We ran HSE06 (partly with r2SCAN force constants) + T-matrix and Boltzmann transport on W on Ga's site in alpha-Ga2O3 (R-3c) (charge +3, no free-carrier scattering, averaged over directions) (remark: the same calculation in r2SCAN missed its lab check on dopants that give free carriers; the defect's scattering is probably a little low) and found that its defect concentration at which κ_latt(300 K) is 10% below its defect-free value is 3e+19 cm^-3 and its defect concentration at which κ_latt(300 K) is 50% below its defect-free value is 5.5e+20 cm^-3.

When the arsenic interstitial (Asᵢ) in periclase (MgO) (-1 charge state, excluding phonon scattering by free carriers) is calculated with PBEsol (partly with r2SCAN force constants) + T-matrix and Boltzmann transport (remark: the same calculation in r2SCAN missed its lab check on dopants that give free carriers; the defect's scattering is probably a little low), the defect concentration at which κ_latt(300 K) is 10% below its defect-free value is 8.8e+18 cm^-3 and the defect concentration at which κ_latt(300 K) is 50% below its defect-free value is 1.1e+20 cm^-3.